DFT results

crystal	space group	case	method	result	experiment
Cs6 Mn1 Sb3	P21/m, #11	-	GGA-PBE	lattice constant a 11.22 Å; lattice constant b 6.616 Å; lattice constant c 12.90 Å; β of the conventional cell 102.5 °	-
Ge1 Ni1 Pt1 Si1	Pm, #6	-1.2% (001) biaxial strain	GGA-PBE	lattice constant a 5.410 Å; lattice constant b 3.512 Å; lattice constant c 6.079 Å; density 10.19 g/cm³; mean distance to the nearest neighbour 2.380 Å; shortest distance from Pt to its first shell of neighbours 2.441 Å	-
high quartz (SiO2)	-	-	GGA-PBE	lattice constant a 5.107 Å; lattice constant c 5.588 Å; density 2.371 g/cm³; mean distance to the nearest neighbour 1.623 Å; shortest distance from O to its first shell of neighbours 1.623 Å; longest distance from O to its first shell of neighbours 1.623 Å	a = 4.999, c = 5.459 Å (β-quartz), density = 2533 kg/m³ (β-quartz, high-temperature phase)
Sn3SiO8	Immm	+2.25% biaxial strain in the (001) plane	GGA-PBEsol	lattice constant a 6.307 Å; lattice constant b 6.705 Å; lattice constant c 6.505 Å; density 6.184 g/cm³; mean distance to the nearest neighbour 1.919 Å; shortest distance from O to its first shell of neighbours 1.849 Å	-
MoSTe	P3m1	+1% biaxial strain in the (0001) plane	rVV10	lattice constant a 3.435 Å; lattice constant c 26.50 Å; density 6.270 g/cm³; mean distance to the nearest neighbour 2.590 Å; shortest distance from Mo to its first shell of neighbours 2.466 Å; longest distance from Mo to its first shell of neighbours 2.758 Å	-
ordered K1.5Na1.5Cu3As2	Cm, #8	-	GGA-PBEsol	lattice constant a 13.80 Å; lattice constant b 5.455 Å; lattice constant c 9.441 Å; density 4.163 g/cm³; mean distance to the nearest neighbour 2.680 Å; β of the conventional cell 103.2 °	-
Pt3 S5 Se1	P3m1, #156	+3% (0001) biaxial strain	rev-vdW-DF2	lattice constant a 3.725 Å; lattice constant c 13.97 Å; density 8.158 g/cm³; mean distance to the nearest neighbour 2.449 Å; shortest distance from Pt to its first shell of neighbours 2.438 Å; longest distance from Pt to its first shell of neighbours 2.512 Å	-
Li2NbBiO6	R-3	-	GGA-PBEsol	lattice constant a 5.211 Å; lattice constant c 14.31 Å; density 6.095 g/cm³; mean distance to the nearest neighbour 1.972 Å; shortest distance from Bi to its first shell of neighbours 2.109 Å; longest distance from Bi to its first shell of neighbours 2.109 Å	-
Co2 Si2 Zr1	I4/mmm, #139	-3% (110) biaxial strain	GGA-PBE	lattice constant a 3.727 Å; lattice constant c 9.384 Å; density 6.769 g/cm³; mean distance to the nearest neighbour 2.334 Å; shortest distance from Co to its first shell of neighbours 2.215 Å; longest distance from Co to its first shell of neighbours 2.215 Å	-
Hf1 O6 Pb2 Ta1	P4/mmm, #123	-0.5% (001) biaxial strain	GGA-PBEsol	lattice constant a 4.059 Å; lattice constant c 8.168 Å; density 10.73 g/cm³; mean distance to the nearest neighbour 2.184 Å; shortest distance from O to its first shell of neighbours 1.994 Å; longest distance from O to its first shell of neighbours 2.091 Å	-
Ta4Nb3C7	R-3m	-1% biaxial strain in the (0001) plane	GGA-PBE	lattice constant a 3.136 Å; lattice constant c 54.70 Å; density 11.62 g/cm³; mean distance to the nearest neighbour 2.224 Å; shortest distance from Nb to its first shell of neighbours 2.229 Å; longest distance from Nb to its first shell of neighbours 2.242 Å	-
As1 Bi4 Br1 O4	C2/m, #12	-1% [100] uniaxial strain	GGA-PBE	lattice constant a 12.80 Å; lattice constant b 3.936 Å; lattice constant c 8.160 Å; density 8.777 g/cm³; mean distance to the nearest neighbour 2.435 Å; shortest distance from Br to its first shell of neighbours 3.353 Å	-